Relaxed structures from a DFT study of a neutral Te atom on Si's site in clean Si(001)-2×1, strained by −1.5% in its plane

They can include metastable forms and reference structures, such as a clean host or a free molecule. Learned potentials proposed many of the starting structures, and made any amorphous part.

A slab (H32Si223Te), relaxed in r2SCAN+rVV10 with the first 64 atoms held:
256
Lattice="15.1441 0 0 0 15.1441 0 0 0 32.5" pbc="T T F"
H 1.122 1.893 6
H 2.664 1.893 6
H 4.908 1.893 6
H 6.45 1.893 6
H 8.694 1.893 6
H 10.236 1.893 6
H 12.48 1.893 6
H 14.022 1.893 6
H 1.122 5.679 6
H 2.664 5.679 6
H 4.908 5.679 6
H 6.45 5.679 6
H 8.694 5.679 6
H 10.236 5.679 6
H 12.48 5.679 6
H 14.022 5.679 6
H 1.122 9.465 6
H 2.664 9.465 6
H 4.908 9.465 6
H 6.45 9.465 6
H 8.694 9.465 6
H 10.236 9.465 6
H 12.48 9.465 6
H 14.022 9.465 6
H 1.122 13.251 6
H 2.664 13.251 6
H 4.908 13.251 6
H 6.45 13.251 6
H 8.694 13.251 6
H 10.236 13.251 6
H 12.48 13.251 6
H 14.022 13.251 6
Si 0 1.893 6.98
Si 3.786 1.893 6.98
Si 7.572 1.893 6.98
Si 11.358 1.893 6.98
Si 0 5.679 6.98
Si 3.786 5.679 6.98
Si 7.572 5.679 6.98
Si 11.358 5.679 6.98
Si 0 9.465 6.98
Si 3.786 9.465 6.98
Si 7.572 9.465 6.98
Si 11.358 9.465 6.98
Si 0 13.251 6.98
Si 3.786 13.251 6.98
Si 7.572 13.251 6.98
Si 11.358 13.251 6.98
Si 0 0 8.354
Si 3.786 0 8.354
Si 7.572 0 8.354
Si 11.358 0 8.354
Si 0 3.786 8.354
Si 3.786 3.786 8.354
Si 7.572 3.786 8.354
Si 11.358 3.786 8.354
Si 0 7.572 8.354
Si 3.786 7.572 8.354
Si 7.572 7.572 8.354
Si 11.358 7.572 8.354
Si 0 11.358 8.354
Si 3.786 11.358 8.354
Si 7.572 11.358 8.354
Si 11.358 11.358 8.354
Si 1.893 0 9.724
Si 5.679 0.001 9.731
Si 9.466 -0.001 9.724
Si 13.251 -0.001 9.732
Si 1.893 3.784 9.726
Si 5.676 3.767 9.724
Si 9.469 3.766 9.717
Si 13.251 3.783 9.734
Si 1.894 7.573 9.728
Si 5.68 7.574 9.725
Si 9.463 7.571 9.719
Si 13.25 7.571 9.735
Si 1.893 11.362 9.726
Si 5.675 11.38 9.721
Si 9.468 11.376 9.718
Si 13.251 11.359 9.734
Si 1.892 1.891 11.099
Si 5.677 1.888 11.119
Si 9.473 1.886 11.106
Si 13.256 1.89 11.113
Si 1.887 5.678 11.098
Si 5.633 5.67 11.085
Si 9.513 5.669 11.072
Si 13.258 5.677 11.113
Si 1.885 9.468 11.097
Si 5.629 9.478 11.079
Si 9.509 9.473 11.074
Si 13.256 9.464 11.113
Si 1.892 13.254 11.1
Si 5.675 13.258 11.12
Si 9.472 13.256 11.107
Si 13.255 13.252 11.114
Si 7.579 5.464 12.337
Si 7.57 9.685 12.332
Si 0.01 1.891 12.485
Si 3.775 1.887 12.484
Si 7.583 1.877 12.48
Si 11.359 1.886 12.486
Si 0.01 5.676 12.49
Si 3.764 5.664 12.492
Si 11.364 5.665 12.495
Si 0.007 9.468 12.489
Si 3.764 9.481 12.49
Si 11.363 9.476 12.495
Si 0.01 13.253 12.486
Si 3.774 13.257 12.486
Si 7.582 13.269 12.481
Si 11.357 13.255 12.486
Si 3.735 7.573 13.842
Si 0.019 0 13.864
Si 3.776 0.001 13.868
Si 7.592 0.001 13.878
Si 11.356 -0.001 13.869
Si 7.587 3.739 13.897
Si 0.013 3.781 13.863
Si 3.762 3.774 13.867
Si 11.356 3.773 13.869
Si 0.021 7.572 13.858
Te 7.602 7.575 13.875
Si 11.4 7.57 13.852
Si 0.013 11.361 13.862
Si 3.762 11.37 13.867
Si 7.584 11.405 13.897
Si 11.356 11.367 13.868
Si 5.681 0.002 15.219
Si 13.262 -0.001 15.219
Si 5.664 3.773 15.219
Si 13.259 3.78 15.223
Si 13.279 7.572 15.234
Si 5.663 11.371 15.22
Si 13.258 11.362 15.222
Si 1.898 0 15.271
Si 1.886 3.781 15.274
Si 9.482 3.772 15.277
Si 1.885 7.571 15.284
Si 1.886 11.363 15.274
Si 9.481 11.367 15.275
Si 9.479 15.141 15.273
Si 5.465 7.577 15.39
Si 9.72 7.564 15.469
Si 5.683 1.887 16.595
Si 13.259 1.889 16.589
Si 5.68 5.63 16.629
Si 13.262 5.671 16.588
Si 5.677 9.519 16.633
Si 13.261 9.472 16.589
Si 5.681 13.259 16.595
Si 13.258 13.254 16.588
Si 1.896 1.889 16.663
Si 9.475 1.883 16.671
Si 9.487 5.621 16.716
Si 1.897 5.672 16.66
Si 1.896 9.471 16.662
Si 9.485 9.514 16.713
Si 1.895 13.255 16.66
Si 9.473 13.255 16.668
Si 3.825 1.894 18.004
Si 7.541 1.89 18.003
Si 11.408 1.891 18.005
Si 15.112 1.889 18.003
Si 3.812 5.67 18.02
Si 7.543 5.676 18.024
Si 11.43 5.665 18.028
Si 15.115 5.676 18.004
Si 3.809 9.478 18.025
Si 7.541 9.463 18.025
Si 11.427 9.478 18.027
Si 15.112 9.466 18.005
Si 3.823 13.254 18.002
Si 7.54 13.251 18.001
Si 11.406 13.251 18.003
Si 15.112 13.252 18.002
Si 3.826 0 19.378
Si 11.402 -0.001 19.379
Si 3.868 3.775 19.395
Si 7.548 3.776 19.387
Si 11.456 3.771 19.4
Si 15.118 3.782 19.378
Si 3.828 7.573 19.381
Si 7.502 7.57 19.396
Si 11.402 7.572 19.383
Si 15.073 7.571 19.38
Si 3.864 11.373 19.395
Si 7.545 11.365 19.385
Si 11.452 11.372 19.399
Si 15.116 11.36 19.377
Si 7.501 15.142 19.383
Si 15.072 15.142 19.383
Si 1.875 0 20.643
Si 9.451 -0.001 20.641
Si 1.918 3.783 20.649
Si 9.5 3.782 20.648
Si 1.875 7.572 20.642
Si 9.454 7.572 20.649
Si 9.497 11.359 20.647
Si 1.915 11.362 20.65
Si 5.655 -0.001 20.864
Si 5.717 3.783 20.871
Si 13.3 3.779 20.878
Si 5.653 7.571 20.871
Si 13.232 7.571 20.869
Si 5.715 11.361 20.87
Si 13.298 11.362 20.877
Si 13.23 15.142 20.868
Si 1.9 1.889 21.998
Si 9.476 1.888 21.995
Si 1.899 5.679 21.99
Si 9.474 5.676 21.993
Si 1.901 9.465 21.992
Si 9.474 9.466 21.996
Si 1.898 13.255 21.995
Si 9.473 13.254 21.991
Si 5.688 1.889 22.28
Si 13.266 1.887 22.286
Si 5.688 5.676 22.281
Si 13.262 5.678 22.281
Si 5.688 9.467 22.279
Si 13.262 9.465 22.281
Si 5.687 13.254 22.28
Si 13.264 13.254 22.286
Si 0.115 1.772 23.545
Si 7.685 1.776 23.536
Si 3.693 2.005 23.537
Si 11.266 2.003 23.537
Si 3.69 5.568 23.533
Si 11.264 5.567 23.535
Si 0.114 5.79 23.537
Si 7.684 5.79 23.536
Si 0.113 9.349 23.54
Si 7.683 9.351 23.538
Si 3.691 9.579 23.535
Si 11.265 9.579 23.537
Si 3.691 13.141 23.533
Si 11.263 13.14 23.534
Si 0.115 13.367 23.544
Si 7.685 13.365 23.534
Si 2.818 0.001 24.289
Si 10.383 0 24.28
Si 0.993 3.782 24.277
Si 8.563 3.784 24.276
Si 2.812 7.574 24.279
Si 10.382 7.573 24.276
Si 0.997 11.356 24.275
Si 8.562 11.357 24.277
Si 3.204 3.789 25.026
Si 10.773 3.786 25.025
Si 0.603 7.568 25.032
Si 8.172 7.57 25.029
Si 3.206 11.36 25.026
Si 10.773 11.361 25.026
Si 0.61 15.141 25.04
Si 8.172 15.142 25.031

A slab (H32Si223Te), relaxed in r2SCAN+rVV10 with the first 64 atoms held:
256
Lattice="15.1441 0 0 0 15.1441 0 0 0 32.5" pbc="T T F"
H 1.122 1.893 6
H 2.664 1.893 6
H 4.908 1.893 6
H 6.45 1.893 6
H 8.694 1.893 6
H 10.236 1.893 6
H 12.48 1.893 6
H 14.022 1.893 6
H 1.122 5.679 6
H 2.664 5.679 6
H 4.908 5.679 6
H 6.45 5.679 6
H 8.694 5.679 6
H 10.236 5.679 6
H 12.48 5.679 6
H 14.022 5.679 6
H 1.122 9.465 6
H 2.664 9.465 6
H 4.908 9.465 6
H 6.45 9.465 6
H 8.694 9.465 6
H 10.236 9.465 6
H 12.48 9.465 6
H 14.022 9.465 6
H 1.122 13.251 6
H 2.664 13.251 6
H 4.908 13.251 6
H 6.45 13.251 6
H 8.694 13.251 6
H 10.236 13.251 6
H 12.48 13.251 6
H 14.022 13.251 6
Si 0 1.893 6.98
Si 3.786 1.893 6.98
Si 7.572 1.893 6.98
Si 11.358 1.893 6.98
Si 0 5.679 6.98
Si 3.786 5.679 6.98
Si 7.572 5.679 6.98
Si 11.358 5.679 6.98
Si 0 9.465 6.98
Si 3.786 9.465 6.98
Si 7.572 9.465 6.98
Si 11.358 9.465 6.98
Si 0 13.251 6.98
Si 3.786 13.251 6.98
Si 7.572 13.251 6.98
Si 11.358 13.251 6.98
Si 0 0 8.354
Si 3.786 0 8.354
Si 7.572 0 8.354
Si 11.358 0 8.354
Si 0 3.786 8.354
Si 3.786 3.786 8.354
Si 7.572 3.786 8.354
Si 11.358 3.786 8.354
Si 0 7.572 8.354
Si 3.786 7.572 8.354
Si 7.572 7.572 8.354
Si 11.358 7.572 8.354
Si 0 11.358 8.354
Si 3.786 11.358 8.354
Si 7.572 11.358 8.354
Si 11.358 11.358 8.354
Si 1.893 0 9.724
Si 5.678 0.002 9.731
Si 9.466 -0.001 9.724
Si 13.251 -0.001 9.732
Si 1.893 3.784 9.726
Si 5.676 3.768 9.725
Si 9.468 3.765 9.716
Si 13.251 3.782 9.733
Si 1.894 7.573 9.728
Si 5.68 7.574 9.725
Si 9.464 7.571 9.719
Si 13.251 7.571 9.736
Si 1.893 11.362 9.726
Si 5.675 11.38 9.722
Si 9.468 11.376 9.718
Si 13.251 11.359 9.734
Si 1.891 1.891 11.1
Si 5.676 1.888 11.12
Si 9.472 1.886 11.107
Si 13.255 1.89 11.114
Si 1.888 5.678 11.098
Si 5.634 5.671 11.085
Si 9.513 5.668 11.07
Si 13.258 5.676 11.112
Si 1.886 9.468 11.098
Si 5.629 9.477 11.081
Si 9.509 9.473 11.074
Si 13.256 9.465 11.113
Si 1.891 13.254 11.1
Si 5.674 13.258 11.119
Si 9.47 13.256 11.106
Si 13.254 13.252 11.113
Si 7.581 5.462 12.333
Si 7.572 9.682 12.334
Si 0.009 1.89 12.487
Si 3.774 1.888 12.486
Si 7.582 1.876 12.482
Si 11.357 1.886 12.487
Si 0.01 5.676 12.489
Si 3.764 5.666 12.493
Si 11.365 5.664 12.493
Si 0.007 9.468 12.49
Si 3.763 9.48 12.492
Si 11.363 9.477 12.496
Si 0.008 13.253 12.486
Si 3.773 13.258 12.485
Si 7.58 13.268 12.481
Si 11.356 13.255 12.486
Si 3.726 7.573 13.845
Si 11.39 7.569 13.849
Si 0.011 -0.001 13.865
Si 3.767 0 13.869
Si 7.583 -0.001 13.879
Si 7.592 3.74 13.897
Si 0.018 3.782 13.863
Si 3.767 3.776 13.867
Si 11.36 3.774 13.869
Si 0.014 7.571 13.858
Te 7.59 7.573 13.875
Si 0.017 11.362 13.863
Si 3.766 11.37 13.867
Si 7.588 11.405 13.897
Si 11.36 11.368 13.868
Si 11.347 15.142 13.87
Si 5.671 0.002 15.221
Si 13.252 -0.001 15.22
Si 5.669 3.775 15.22
Si 13.264 3.781 15.223
Si 13.269 7.572 15.233
Si 5.668 11.372 15.222
Si 13.263 11.362 15.223
Si 1.888 0 15.272
Si 1.892 3.782 15.275
Si 9.487 3.772 15.277
Si 1.875 7.571 15.286
Si 1.892 11.363 15.275
Si 9.486 11.368 15.275
Si 9.468 15.141 15.274
Si 5.451 7.579 15.397
Si 9.705 7.563 15.462
Si 5.679 1.888 16.596
Si 13.256 1.889 16.589
Si 5.674 5.631 16.632
Si 13.259 5.672 16.589
Si 5.671 9.52 16.636
Si 13.257 9.471 16.589
Si 5.677 13.26 16.597
Si 13.255 13.253 16.59
Si 1.894 1.89 16.663
Si 9.471 1.884 16.67
Si 9.482 5.621 16.717
Si 1.894 5.672 16.664
Si 1.892 9.472 16.662
Si 9.479 9.513 16.709
Si 1.893 13.254 16.663
Si 9.469 13.255 16.671
Si 3.822 1.891 18.005
Si 7.538 1.892 18.002
Si 11.404 1.889 18.004
Si 15.109 1.892 18.002
Si 3.807 5.671 18.026
Si 7.538 5.674 18.027
Si 11.427 5.667 18.028
Si 15.11 5.673 18.007
Si 3.803 9.475 18.027
Si 7.538 9.467 18.024
Si 11.421 9.474 18.024
Si 15.109 9.468 18.005
Si 7.535 13.25 18.004
Si 3.82 13.255 18.007
Si 11.404 13.252 18.006
Si 15.108 13.25 18.004
Si 3.865 0.001 19.386
Si 7.539 -0.001 19.379
Si 11.441 -0.001 19.385
Si 15.112 -0.001 19.377
Si 3.82 3.775 19.393
Si 7.498 3.774 19.394
Si 11.407 3.772 19.395
Si 15.07 3.78 19.384
Si 3.867 7.573 19.39
Si 7.54 7.571 19.393
Si 11.442 7.571 19.389
Si 15.113 7.571 19.376
Si 3.816 11.37 19.395
Si 7.495 11.366 19.393
Si 11.402 11.368 19.394
Si 15.069 11.36 19.384
Si 1.916 0.002 20.645
Si 9.491 -0.001 20.641
Si 9.45 3.783 20.648
Si 1.916 7.573 20.645
Si 9.446 11.36 20.649
Si 1.868 3.784 20.652
Si 9.495 7.571 20.65
Si 1.865 11.365 20.654
Si 5.711 -0.001 20.868
Si 5.652 3.782 20.875
Si 13.234 3.778 20.878
Si 5.709 7.571 20.876
Si 13.288 7.57 20.869
Si 5.65 11.359 20.874
Si 13.232 11.361 20.876
Si 13.287 15.142 20.868
Si 1.891 1.891 21.996
Si 9.469 1.889 21.992
Si 1.895 5.68 21.995
Si 9.47 5.676 21.997
Si 1.896 9.466 21.992
Si 9.469 9.466 21.993
Si 1.89 13.259 22.002
Si 9.468 13.254 21.996
Si 5.682 1.889 22.285
Si 13.26 1.885 22.286
Si 5.682 5.676 22.285
Si 13.257 5.677 22.281
Si 5.682 9.466 22.285
Si 13.257 9.463 22.282
Si 5.682 13.252 22.284
Si 13.259 13.254 22.285
Si 3.683 1.78 23.538
Si 11.258 1.777 23.534
Si 0.108 1.997 23.543
Si 7.681 2 23.538
Si 0.107 5.563 23.542
Si 7.68 5.563 23.539
Si 3.684 5.792 23.541
Si 11.261 5.79 23.54
Si 3.684 9.353 23.537
Si 11.26 9.353 23.537
Si 0.109 9.571 23.538
Si 7.681 9.576 23.537
Si 7.679 13.139 23.541
Si 3.685 13.365 23.539
Si 11.259 13.365 23.536
Si 0.105 13.139 23.55
Si 2.802 3.786 24.282
Si 10.382 3.784 24.28
Si 0.988 7.567 24.286
Si 8.562 7.569 24.28
Si 2.805 11.359 24.282
Si 10.382 11.359 24.281
Si 0.983 15.14 24.302
Si 8.561 15.141 24.287
Si 3.2 0.002 25.033
Si 10.773 0 25.03
Si 0.593 3.781 25.032
Si 8.171 3.781 25.028
Si 3.2 7.574 25.032
Si 10.772 7.573 25.029
Si 0.595 11.351 25.03
Si 8.171 11.356 25.028
